{"formula": "trigonal Co₃Pd", "sg": "P3̄m1", "case": "ε_[0001] = +1.5%, uniaxial", "xc": "DFT-PBEsol", "lattice constant a [Å]": 2.551, "lattice constant c [Å]": 33.17, "density [g/cm³]": 10.06, "mean distance to the nearest neighbour [Å]": 2.480, "shortest distance from Co to its first shell of neighbours [Å]": 2.427, "longest distance from Co to its first shell of neighbours [Å]": 2.646}
{"formula": "trigonal Mo₃ReS₄Se₄", "sg": "P3m1", "xc": "PBE+D3(BJ)", "lattice constant a [Å]": 3.229, "lattice constant c [Å]": 24.55, "density [g/cm³]": 6.877, "mean distance to the nearest neighbour [Å]": 2.450, "shortest distance from Se to its first shell of neighbours [Å]": 2.517, "longest distance from Se to its first shell of neighbours [Å]": 2.525}
{"formula": "monoclinic Cr₄GeO₈", "sg": "C2/m", "xc": "PBE+U", "lattice constant a [Å]": 12.97, "lattice constant b [Å]": 3.014, "lattice constant c [Å]": 9.873, "β of the conventional cell [°]": 127.9}
{"formula": "rhombohedral Ga₂PCl", "sg": "R3m", "xc": "rev-vdW-DF2", "lattice constant a [Å]": 3.891, "lattice constant c [Å]": 23.30, "density [g/cm³]": 3.357, "mean distance to the nearest neighbour [Å]": 2.472}
{"formula": "tetragonal MnRuGa₃", "sg": "P4̄c2", "xc": "DFT-PBE", "lattice constant a [Å]": 5.777, "lattice constant c [Å]": 9.672}
{"formula": "Zn2HfSnN4", "sg": "Pc", "case": "+0.75% uniaxial strain along [010]", "xc": "DFT-PBE", "lattice constant a [Å]": 5.482, "lattice constant b [Å]": 6.841, "lattice constant c [Å]": 5.918, "density [g/cm³]": 7.243, "mean distance to the nearest neighbour [Å]": 2.072, "shortest distance from N to its first shell of neighbours [Å]": 2.060}
{"formula": "TaNb3N4", "sg": "Pmm2", "xc": "DFT-PBEsol", "lattice constant a [Å]": 2.955, "lattice constant b [Å]": 5.518, "lattice constant c [Å]": 5.118, "density [g/cm³]": 10.26, "mean distance to the nearest neighbour [Å]": 2.189, "shortest distance from Nb to its first shell of neighbours [Å]": 2.190}
{"formula": "monoclinic PtPdTeSe₃", "sg": "Pc", "xc": "rev-vdW-DF2", "lattice constant a [Å]": 7.489, "lattice constant b [Å]": 5.964, "lattice constant c [Å]": 6.096, "density [g/cm³]": 8.124, "mean distance to the nearest neighbour [Å]": 2.491, "β of the conventional cell [°]": 90.47}